DFT results

We ran HSE06 on Nb6IrPt in Pm-3 (remark: doubtful: it includes the strain energy of another functional's geometry) and found that its energy of mixing from Nb3Pt and Nb3Ir in the Pm-3n structure is 0.951 meV/atom.